bare Ru(0001), reaction Hf(NMe2)4 → Hf(NMe2)3* + NMe2* (dissociative adsorption), 1.01 nm² cell by r2SCAN+rVV10 (remark: crowded by its periodic images) => Bader charge on the reacting Ru atom in the transition state -0.05 e, Bader charge on the reacting Hf atom in the transition state 2.21 e, Bader charge on the reacting N atom in the transition state -1.14 e
SrNiSn3 (space group I4mm), r2SCAN-relaxed structure by r2SCAN+SOC + Boltzmann transport with a constant mean free path (remark: not checked against measurements) => Δρ_⊥/ρ_0 (orbital, averaged over three axes, Bλ = 100 T·nm) 2.1 %, Δρ_⊥/ρ_0 (orbital, averaged over three axes, Bλ = 1000 T·nm) 50 %, orbital Δρ/ρ (B ∥ I, three-axis average, Bℓ = 100 T nm) 1.2 %, orbital Δρ/ρ (B ∥ I, three-axis average, Bℓ = 1000 T nm) 20 %
gas-phase dissociation BCl2(NHtBu)⁺ → BCl(NHtBu)⁺ + Cl by ωB97M-V//ωB97X-D3(BJ) (remark: not checked against measurements) => D(0 K) 1.99 eV
gaseous SiBrI3⁺, doublet, rearranged, cation of: bromotriiodosilane by ωB97X-D3(BJ) => Si partial atomic charge (Hirshfeld) 0.22 e, Br partial atomic charge (Hirshfeld) 0.06 e, lowest Hirshfeld (stockholder) charge at any one iodine centre 0.14 e, most positive Hirshfeld charge on a single I atom 0.29 e, Hirshfeld spin population ρ_spin(Si) 0.01, Hirshfeld spin population ρ_spin(Br) 0.00
wurtzite GaN with Ca on 25% of the cation sites and Hf on 25% of the cation sites, stress-free, one quasi-random Ga24Ca12Hf12N48 cell by HSE06 hybrid DFT (remark: not checked against measurements) => piezoelectrically stiffened longitudinal sound velocity along the c axis 5.54 km s⁻¹
OH-terminated α-cristobalite SiO2(101), 4.9 single SiOH/nm², reaction O-Hf(C5H5)(NMe2)2* + NH3 → O-Hf(C5H5)(NH2)(NMe2)* + HNMe2 (co-reactant's ligand exchange; following O-H* + HfCp(NMe2)3 → O-Hf(C5H5)(NMe2)2* + HNMe2; the grafted Hf is bonded to one O of the surface), A = 1.63 nm² per surface cell by transition-state theory on RPBE//r2SCAN+rVV10 (remark: r2SCAN+rVV10 missed its lab check on barriers; a higher saddle may lie on the way; a lower path may exist) => log10 of the reaction rate per free site in s⁻¹ from the gas at 1 Torr and 100 °C -15.0, log10 of the reaction rate per free site in s⁻¹ from the gas at 1 Torr and 200 °C -11.4, log10 of the reaction rate per free site in s⁻¹ from the gas at 1 Torr and 300 °C -9.1, log10 of the reaction rate per free site in s⁻¹ from the gas at 1 Torr and 400 °C -7.4, log10[k(100 °C)/s⁻¹], starting from the adsorbed state -7.9, log10[k(200 °C)/s⁻¹], starting from the adsorbed state -3.7
monoclinic HfO2, P-on-O substitution, charge +2, spin 1/2, on the O site with 3 Hf at a mean 2.08 Å, about C1 symmetry, nucleus: Hf with 6 O at 2.03 to 2.27 Å and 1 P at 2.82 Å, 2.82 Å from the atom with the most spin by r2SCAN on HSE06 geometries (remark: this charge is never the stable one) => integrated spin magnetization in the atom's Voronoi volume 0.080 electrons
amorphous In-Ga-Zn oxide (In:Ga:Zn = 4:2:3), O atom (bonded to 2 In, 1 Ga and 1 Zn; 3.68 Å from the defect) at interstitial H (charge -1; as H on metal; nearest metals Zn at 1.6 Å, In at 1.9 Å, In at 2.4 Å, In at 3.1 Å and In at 3.2 Å) by r2SCAN meta-GGA (remark: not checked against measurements; a learned potential made the glass; usually not the lowest form at this charge; includes a lasting rearrangement of the glass; without the cell's charged background, about 0.2 eV higher per unit of positive charge; with the core hole its sign may differ) => initial-state chemical shift of the O 1s binding energy from its mean in the defect-free film -0.23 eV, initial-state O 1s core-level shift (CLS) from the same atom's binding energy in the pristine structure -0.05 eV
ligand-transfer intermediate in the gas-phase reaction MoO2I2 + AlCl3 → MoO2ClI + AlCl2I, in the singlet state, with the new bonds and those yet to be cleaved by ωB97X-D3(BJ) => aluminum–iodine distance for the bond that the reaction forms 2.60 Å, Al-I MBO (bond formed on reaction) 0.64
NiAl (space group Pm-3m), Rh-on-Ni substitution by PBEsol + defect scattering theory (remark: not checked against measurements) => residual resistivity increase per at.% of defects, dilute limit 2.24 μΩ cm per at.%
gaseous [(Al(NMe2)3)2]⁺, doublet, rearranged, cation of: tris(dimethylamido)aluminium dimer by ωB97X-D3(BJ) => Al–Al distance 2.746 Å, shortest Al–N interatomic distance 1.775 Å
interstitial C near the interface of SiO2 on the polar faces of 4H-SiC, 0.5 Å into the 4H-SiC from interface 1, the Si face, (0001), of 4H-SiC against SiO2, bonded to 2 C + 1 Si at charge +2, bonded to 1 C + 3 Si at charge -2 by HSE06 hybrid DFT (remark: one site in one model; this method missed its lab check) => isotropic part of the C-13 hyperfine tensor on the atom with the most spin, charge state -1 105.8 MHz
solid In(iPr-guan)(NMe2)2, molecular crystal, SG P21/c, 4 f.u./primitive cell, hypothetical packing modeled on the Ga analog by rev-vdW-DF2 (remark: the real compound may be bridged, and far less volatile) => density 1.372 g/cm^3, lattice parameter along the unique axis 13.857 Å
bond scission of adsorbed Al(CH3)2F that gives Al(CH3)2* and F* on molybdenum (321) by harmonic transition-state theory on RPBE//rev-vdW-DF2 => log10 of the forward rate coefficient in s⁻¹ at 200 °C 13.0, log10 of the forward rate coefficient in s⁻¹ at 300 °C 13.1, log10 of the forward rate coefficient in s⁻¹ at 400 °C 13.1, common logarithm of the rate constant of the back reaction in s⁻¹ per site, at 300 °C and unit coverages 7.8, log10 of the reactive sticking coefficient at 300 °C 0.0
SiH* + * → H* + Si* on Rh(211), with * a surface site by r2SCAN+rVV10//rev-vdW-DF2 (remark: the same calculation in rev-vdW-DF2 missed its lab check; the slab's lower magnetic state isn't used) => activation energy (E_a) relative to the adsorbed reactant state 0.01 eV
4H-SiC, complex of interstitial F and a missing Si atom, 4H polytype, charge -1, spin 1, on the hexagonal site of Si, about Cs symmetry, nucleus: F with 1 C at 1.43 Å, part of the defect, 2.41 Å from the atom with the most spin by HSE06 hybrid DFT (remark: in a test radical the isotropic part was over 25% off the all-electron value) => principal fluorine-19 hyperfine coupling closest to zero -52.6 MHz, ¹⁹F principal hyperfine coupling constant (intermediate in magnitude) -53.2 MHz, principal value of A(¹⁹F) with the largest magnitude -145 MHz, core-polarization contribution to the isotropic ¹⁹F hyperfine constant -58.4 MHz
NH3 adsorbed on Ge(110), with one H on each top Ge atom, coverage 0.74 per nm², intact by ωB97M-V//r2SCAN+rVV10 (remark: not checked against measurements) => adsorption energy (negative if bound) -0.18 eV
a-InGaZnO4 at a low density of 5.24 g/cm³, O atom (bonded to 3 In and 1 Ga at 1.83 to 2.35 Å), defect-free quenched configuration #7 by LAK on r2SCAN geometries (remark: such values missed their lab check; a learned potential made the glass) => ¹⁷O NMR quadrupolar coupling parameter C_Q -2.63 MHz
gaseous As2, name: diarsenic by B2GP-PLYP-D3(BJ)//ωB97X-D3(BJ) => vertical ionisation energy (VIE) 9.76 eV, adiabatic IE 9.54 eV
the aqueous reaction Si(OH)2(CH3)(OSiH3) + H2O → CH4 + Si(OH)3(OSiH3), undissociated molecules at 1 mol/L in pure water, no explicit solvent by LC-ωPBE-D3(BJ)/SMD//B3LYP-D4 (remark: checked against only a few measurements) => G(products) − G(reactants) at 25 °C -94.5 kJ mol⁻¹
gaseous Ir(iPr-amd)(CO)2, name: dicarbonyl(N,N'-diisopropylacetamidinato)iridium by ωB97M-V//ωB97X-D3(BJ) => excess-electron orbital RMS radius (optimised anion) 2.3 Å
gaseous Mo(MeCp)(CO)2(NO) by ωB97M-V//PBE0-D3(BJ) => ground-state spin multiplicity, M = 2S + 1 1
Cu (space group Fm-3m), Al-O pair (Al on Cu's site and interstitial O), 108-site supercell, 1.73 Å apart, sharing no host neighbours, O beside 3 Cu by RPBE on rescaled r2SCAN geometries (remark: not checked against measurements) => binding energy of the complex (positive if association is favoured) 0.580 eV
a free-standing (210) film of 5 cation layers cut from antipolar orthorhombic (Pbca) ZrO2, indexed on a 10.1 × 5.3 × 5.1 Å cell, bare by r2SCAN+rVV10 (remark: not checked against measurements) => eff. coordination no., cation layer 1 from the higher-vacuum-level side 4.5, eff. coordination no., cation layer 2 from the higher-vacuum-level side 6.6, eff. coordination no., cation layer 3 from the higher-vacuum-level side 6.9, eff. coordination no., cation layer 4 from the higher-vacuum-level side 6.6, eff. coordination no., cation layer 5 from the higher-vacuum-level side 5.3
H-for-S substitution in a freestanding 2H-phase MoS2 monolayer by r2SCAN+rVV10 => equilibrium charge state at midgap 0.00 e
surface reaction AlClI2_ads → AlI2_ads + Cl_ads on RhAl(110), Al/Rh termination by optB88-vdW//rev-vdW-DF2 (remark: this method puts whole depositions too far uphill; a pose with a barely broken bond is lower) => surface reaction energy ΔE, each adsorbate in its own cell 0.08 eV
pre-reaction complex of the gas-phase addition MoO2Br2 + HCHO → Mo(HCOO)(OH)Br2, S = 0 by ωB97X-D3(BJ) => ΔS with respect to the free reactants at 298 K and 1 bar -145.8 J/(mol K), molybdenum–oxygen interatomic distance for the additional bond joining the reactants 2.56 Å, Mayer bond order (MBO) of the additional Mo–O bond linking the reactants 0.20, net charge of the first reactant fragment from Hirshfeld population analysis -0.13 e
RuAl (space group Pm-3m), substitutional Ga on the Al site at the [001](110) unstable stacking fault by RPBE on r2SCAN geometries (remark: not checked against measurements; the straight path's top, though a path that relaxes sideways is lower) => E_seg at the site nearest the fault plane, negative for binding -0.136 eV
Ru4Al3B2 (space group P4/mmm), r2SCAN structure by PBEsol + Boltzmann transport with a constant mean free path (remark: not checked against measurements) => Δρ_⊥/ρ_0 (orbital, averaged over three axes, Bλ = 100 T·nm) 2.8 %, Δρ_⊥/ρ_0 (orbital, averaged over three axes, Bλ = 1000 T·nm) 69 %, orbital Δρ/ρ (B ∥ I, three-axis average, Bℓ = 100 T nm) 0.48 %, orbital Δρ/ρ (B ∥ I, three-axis average, Bℓ = 1000 T nm) 6.0 %
saturated AlN(10-10) with one Al–NH2 bond per topmost Al and one N–H bond per topmost N, band of the C-H stretch of CH3 bonded to N (the 3rd highest in wavenumber of 3 such; 2 modes per cell) at the reacting site after the step N-H* + Hf(NEtMe)4 → N-Hf(NEtMe)3* + HNEtMe, in-plane cell area of 0.9 nm² by DFT (PBEsol) (remark: not checked against measurements; the product may have lower forms; rough, from few k-points) => IR intensity per cell summed over both in-plane directions 320 km/mol
CH3CCH2 on Al-terminated gamma-TiAl(110) by rev-vdW-DF2 (remark: this method missed its lab check) => E_f (vs. CH4(g), H2(g)) 2.52 eV
cyclo[CH(SiCl2)CHCHCHCH] adsorbed on Si-terminated MnP-type RhSi(011) (axes b < a < c) by rev-vdW-DF2 (remark: this method missed its lab check) => formation energy ΔE_f with respect to gaseous HCl, SiH4, CH4 and H2 1.44 eV